Simulation summary

We ran r2SCAN meta-GGA on Sc2Mo3Ge4 (scandium molybdenum germanide) (Pnma, #62) and found that its bulk modulus B is 162 GPa.

We ran r2SCAN meta-GGA on RbTl2BiF6 (rubidium thallium bismuth fluoride) (P21/c, #14) and found that its number of electrons in occupied 4p states per Rb atom is 6.0, its Rb 4p-band center vs. VBM (occupied states) is -8.49 eV, its number of electrons in occupied 6s states per Tl atom is 1.9, its Tl 6s-band center vs. VBM (occupied states) is -2.50 eV, its number of electrons in occupied 6p states per Tl atom is 0.4 and its Tl 6p-band center vs. VBM (occupied states) is -2.93 eV.

We ran r2SCAN meta-GGA on LaY2AlC (lanthanum yttrium aluminum carbide) (P4/mmm, #123) and found that its Vzz at the Al nucleus is 0.66 ×10²¹ V/m², its EFG asymmetry parameter η at the Al site is 0.00, its absolute value of the nuclear quadrupole coupling constant of aluminum is 2.35 MHz, its highest Al NQR frequency is 0.704 MHz, its Vzz at the C nucleus is -0.18 ×10²¹ V/m² and its EFG asymmetry parameter η at the C site is 0.00.

When the Ca-Ni-Al compound CaNi2Al10 (Cmcm, #63) is calculated with r2SCAN meta-GGA, the real dielectric function ε1(633 nm) is -14 and the absorptive part ε2 of the complex permittivity for 633 nm light is 32.

When WMoTe4 (tungsten molybdenum telluride) (P-6m2, #187) is calculated with r²SCAN+rVV10, the energy spacing of the two uppermost valence bands is 0.10 eV.

We ran r²SCAN+U on AcNiPuO6 (actinium nickel plutonium oxide) (P312, #149) and found that its theoretical band gap is 1.59 eV.

When Sc4PtIn12 (Im-3m) is calculated with r2SCAN meta-GGA, the dNN(Pt–In) is 2.62 Å, the closest In–In contact distance is 3.03 Å and the dNN(Sc–In) is 3.25 Å.

When RbNbO(AsO4)Cl (P4/nmm, #129) is calculated with r2SCAN meta-GGA, the number of electrons in occupied 4p states per As atom is 1.1, the As 4p-band center vs. VBM (occupied states) is -5.17 eV, the number of electrons in occupied 2p states per O atom is 4.9, the O 2p-band center vs. VBM (occupied states) is -2.56 eV, the number of electrons in occupied 3p states per Cl atom is 5.7 and the Cl 3p-band center vs. VBM (occupied states) is -0.29 eV.

When Tl2CrU2S6 (thallium chromium uranium sulfide) (C2/m, #12) is calculated with r²SCAN+rVV10, the electronic density of states N(EF) with SO coupling is 0.48 per eV per atom.

We ran r²SCAN+rVV10 on Ba2AsTe5 (Cm, #8) and found that its Vzz at the Ba nucleus is 1.93 ×10²¹ V/m², its EFG asymmetry parameter η at the Ba site is 0.42, its absolute value of the nuclear quadrupole coupling constant of barium is 11.0 MHz, its highest Ba NQR frequency is 5.67 MHz, its Vzz at the As nucleus is 9.07 ×10²¹ V/m² and its EFG asymmetry parameter η at the As site is 0.05.

We ran r²SCAN+rVV10 on Sr2GeSe3 (C2/c) and found that its absolute value of the nuclear quadrupole coupling constant of germanium is 47.6 MHz and its highest Ge NQR frequency is 7.92 MHz.

We ran r2SCAN meta-GGA on the Nb-Fe-Ir compound Nb14FeIr (P4/mmm, #123) and found that its theoretical band gap is 0.00 eV.

When PbBi6Te10 (lead bismuth telluride) (R-3m, #166) is calculated with r²SCAN+rVV10, the dNN(Bi–Te) is 3.06 Å and the dNN(Pb–Te) is 3.22 Å.

We ran r²SCAN+rVV10 on Hg2Tl2Te (R-3m) and found that its theoretical band gap is 0.00 eV.

We ran r²SCAN+rVV10 on Cs8H3Br4Cl (R-3m, #166) and found that its number of electrons in occupied 5p states per Cs atom is 6.0, its Cs 5p-band center vs. VBM (occupied states) is -8.00 eV, its number of electrons in occupied 1s states per H atom is 1.6, its H 1s-band center vs. VBM (occupied states) is -0.08 eV, its number of electrons in occupied 4p states per Br atom is 5.8 and its Br 4p-band center vs. VBM (occupied states) is -2.00 eV.

When the Sr-Ir-Ga compound SrIrGa4 (Pmma, #51) is calculated with r2SCAN meta-GGA, the average imaginary part of the interband relative permittivity (800–2500 nm) is 16.